DFT results

Q: What does r²SCAN give for Mo₂V₂C₃ (201) (space group C2/m)?
A: The work function is 4.0 eV.

Q: What does PBEsol give for Pd₁₅Ni₂Sr₇ (0001) (space group P3̄m1)?
A: The work function is 2.5 eV.

Task: estimate the r²SCAN result for the (113) surface of Mo3Mn (space group P4/mmm).
Answer: work function 4.0 eV

Q: What does r²SCAN give for Ni₉Ge (131) (space group Cmmm)?
A: The work function is 4.6 eV.

Q: What does r²SCAN give for V₂Ti₃N₅ (101) (space group P2/c)?
A: The work function is 3.0 eV.